{"formula": "YGa₄N₅", "sg": "C2/m", "xc": "DFT-r2SCAN", "remark": "without LO-TO splitting", "maximum zone-center phonon frequency (no LO-TO splitting) [cm^-1]": 683}
{"formula": "ordered AlP₀.₅As₀.₅", "sg": "R3m", "case": "+3% biaxial strain in (0001), no Poisson relaxation", "xc": "HSE06@PBE", "theoretical smallest direct gap [eV]": 2.511}
{"formula": "ordered Ba₀.₅Sr₀.₅ZrO₃", "sg": "P4/mmm", "xc": "DFT-r2SCAN", "volumetric mass density [g cm⁻³]": 5.731, "average distance from each atom to its closest neighbor [Å]": 2.253, "lattice parameter a [Å]": 4.178, "length of lattice vector c [Å]": 8.356, "minimum Zr–neighbor distance d_min [Å]": 2.062}
{"formula": "In₂BP₂As", "sg": "Imm2", "xc": "PET-OMAD-S (machine-learned potential)", "Debye temperature derived from elastic moduli [K]": 348.5}
{"formula": "cubic Laves phase ZrNi₂", "xc": "DFT-PBE", "DOS within ~0.2 eV of E_F [states/eV per atom]": 1.036}
{"formula": "SrCaVO₄", "sg": "I4mm", "case": "applied [001]–[110] shear of +2.25%", "xc": "DFT-PBE", "DOS within ~0.2 eV of E_F [states/eV per atom]": 0.318, "degree of spin polarisation around E_F [%]": 82.95, "largest on-site spin moment [Bohr magnetons]": 0.621, "E_strain [meV per atom]": 1.382, "shear component of the stress tensor [GPa]": 1.548}
{"formula": "NbNiAl₂", "sg": "I4̄m2", "case": "biaxially strained by +3% in the (001) plane", "xc": "DFT-PBEsol", "DOS within ~0.2 eV of E_F [states/eV per atom]": 0.844, "E_strain [meV per atom]": 16.01, "mean in-plane stress σ_∥ (positive = tensile) [GPa]": 5.652}
{"formula": "RbP₂BiSe₆", "sg": "P2₁", "xc": "PET-OMat-S (machine-learned potential)", "softest optical mode frequency at q = 0 (negative if unstable) [cm^-1]": 22.73}
{"formula": "SrAg₂Si₂", "sg": "I4/mmm", "case": "biaxially strained by +2% in the (001) plane", "xc": "DFT-r2SCAN", "theoretical bandgap energy [eV]": 0.00}
{"formula": "InB2AlN4", "sg": "P3m1", "xc": "PW91", "CBM effective mass [m₀]": 0.48}
{"formula": "K₅AuO₂I₂", "sg": "Pbam", "case": "at a pressure of 4 GPa", "xc": "DFT-PBEsol", "theoretical smallest direct gap [eV]": 2.523}
{"formula": "Si", "sg": "C2/m", "xc": "GFN1-xTB (tight binding)", "remark": "doubtful", "CBM effective mass [m₀]": 0.40, "experimental value": "Si (phase not stated): electron mass = 0.19 m_e (lowest value of the anisotropic mass)"}
{"formula": "chalcopyrite CuGaSe₂", "sg": "I4̄2d", "case": "at a pressure of 4 GPa", "xc": "DFT-r2SCAN", "softest optical mode frequency at q = 0 (negative if unstable) [cm^-1]": 60.82}
{"formula": "TlGaSSe", "sg": "P6̄m2", "case": "ε_[112̄0] = +3%, uniaxial", "xc": "rVV10", "E_strain [meV per atom]": 3.776, "σ (uniaxial, tension positive) [GPa]": 1.449}
{"formula": "MnCoNi₆", "sg": "P4/mmm", "xc": "DFT-PBE", "net magnetic moment μ [μ_B/atom]": 1.12}
{"formula": "Fe₆GaSb", "sg": "P6̄m2", "case": "↑↓↑↓ spin stacking of (0001) planes", "xc": "DFT-PBEsol", "remark": "doubtful: it includes the strain energy of another functional's geometry", "relative energy vs. the run started from ferromagnetic order [meV per Fe atom]": 129.4}